Formula  Symmetry  Method  Remark  Result  experimental value
hcp Au  P63/mmc  PET-OMAD-S (machine-learned potential)  -  Voigt–Reuss–Hill shear modulus 26.12 GPa; isotropic Young's modulus in the Voigt–Reuss–Hill (VRH) scheme 74.34 GPa; E − E_fcc 5.08 meV atom⁻¹  Au (Fm-3m): shear modulus 28 GPa (hard), Young's modulus 78 GPa (isotropic)
wurtzite AlP  #186  SevenNet-0 (machine-learned potential)  -  Voigt–Reuss–Hill shear modulus 31.83 GPa; isotropic Young's modulus in the Voigt–Reuss–Hill (VRH) scheme 85.00 GPa; C11 129.2 GPa; C12 69.49 GPa; C13 57.01 GPa; C33 149.7 GPa  -
Be3CdSSe3  #160  PET-OMAD-S (machine-learned potential)  -  Voigt–Reuss–Hill shear modulus 34.62 GPa; isotropic Young's modulus in the Voigt–Reuss–Hill (VRH) scheme 89.55 GPa; C11 122.1 GPa; C12 46.37 GPa; C13 45.49 GPa; C33 131.5 GPa  -
NbRuSr2O6  #127  MACE-MPA-0 (machine-learned potential)  -  Voigt–Reuss–Hill shear modulus 56.39 GPa; isotropic Young's modulus in the Voigt–Reuss–Hill (VRH) scheme 149.5 GPa; highest Γ-point phonon frequency of the simulation cell 730.3 cm-1; E − E(I4/m ordering) 17.21 meV atom⁻¹  -
PdCo3Fe4  #123  MACE-MPA-0 (machine-learned potential)  -  Voigt–Reuss–Hill shear modulus 74.35 GPa; isotropic Young's modulus in the Voigt–Reuss–Hill (VRH) scheme 196.9 GPa; C11 254.1 GPa; C12 132.3 GPa; C13 171.2 GPa; C33 225.6 GPa  -
NiCoRuGe6  #15  MACE-MPA-0 (machine-learned potential)  -  Voigt–Reuss–Hill shear modulus 32.35 GPa; isotropic Young's modulus in the Voigt–Reuss–Hill (VRH) scheme 89.31 GPa; highest Γ-point phonon frequency of the simulation cell 217.1 cm-1; E − E(Imm2 ordering) 1.041 meV atom⁻¹  -
ordered W0.5Mo0.5N  #9  SevenNet-0 (machine-learned potential)  -  Voigt–Reuss–Hill shear modulus 140.4 GPa; isotropic Young's modulus in the Voigt–Reuss–Hill (VRH) scheme 373.5 GPa; Poisson's ratio (Voigt–Reuss–Hill average) 0.330; isotropic aggregate VP 6.705 km/s; polycrystalline transverse sound velocity 3.375 km/s; ΘD (elastic) 516.7 K  -
Lu2AsPO8  #119  SevenNet-0+D3(BJ) (machine-learned potential)  -  Voigt–Reuss–Hill shear modulus 63.09 GPa; isotropic Young's modulus in the Voigt–Reuss–Hill (VRH) scheme 166.1 GPa; C11 268.2 GPa; C12 51.35 GPa; C13 101.2 GPa; C33 341.0 GPa  -
Ru2PtNi9  P4/mmm  PET-OMat-S (machine-learned potential)  -  Voigt–Reuss–Hill shear modulus 87.46 GPa; isotropic Young's modulus in the Voigt–Reuss–Hill (VRH) scheme 229.5 GPa; C11 273.1 GPa; C12 171.5 GPa; C13 167.8 GPa; C33 274.1 GPa  -
AgHfGe  #139  PET-MAD-S 1.6 (machine-learned potential)  -  Voigt–Reuss–Hill shear modulus 55.88 GPa; isotropic Young's modulus in the Voigt–Reuss–Hill (VRH) scheme 146.4 GPa; C11 198.8 GPa; C12 135.1 GPa; C13 74.41 GPa; C33 199.2 GPa  -
TiVMnNi  P4mm  PET-OMat-S (machine-learned potential)  -  Voigt–Reuss–Hill shear modulus 56.67 GPa; isotropic Young's modulus in the Voigt–Reuss–Hill (VRH) scheme 153.8 GPa; C11 272.4 GPa; C12 128.8 GPa; C13 147.1 GPa; C33 226.4 GPa  -
ScInO3  #12  MACE-MPA-0 (machine-learned potential)  -  Voigt–Reuss–Hill shear modulus 43.28 GPa; isotropic Young's modulus in the Voigt–Reuss–Hill (VRH) scheme 118.0 GPa  -
Al2FeLa3O9  #123  PET-OMat-S (machine-learned potential)  -  Voigt–Reuss–Hill shear modulus 114.4 GPa; isotropic Young's modulus in the Voigt–Reuss–Hill (VRH) scheme 275.9 GPa; C11 285.8 GPa; C12 92.19 GPa; C13 88.16 GPa; C33 295.0 GPa  -
Zn3SSeTe  Imm2  Stillinger-Weber (force field)  -  Voigt–Reuss–Hill shear modulus 34.41 GPa; isotropic Young's modulus in the Voigt–Reuss–Hill (VRH) scheme 91.11 GPa; Poisson's ratio (Voigt–Reuss–Hill average) 0.324; isotropic aggregate VP 5.118 km/s; polycrystalline transverse sound velocity 2.611 km/s; ΘD (elastic) 302.6 K  -
AlIn3Sb2P2  #38  DFT-PBE  doubtful  Voigt–Reuss–Hill shear modulus 25.15 GPa; isotropic Young's modulus in the Voigt–Reuss–Hill (VRH) scheme 64.46 GPa; Poisson's ratio (Voigt–Reuss–Hill average) 0.282; empirical Vickers hardness estimate 3.797 GPa; isotropic aggregate VP 4.173 km/s; polycrystalline transverse sound velocity 2.301 km/s  -
SnZnSSe  #123  PET-MAD-S 1.6 (machine-learned potential)  -  Voigt–Reuss–Hill shear modulus 29.36 GPa; isotropic Young's modulus in the Voigt–Reuss–Hill (VRH) scheme 76.36 GPa; C11 111.3 GPa; C12 59.30 GPa; C13 33.04 GPa; C33 104.7 GPa  -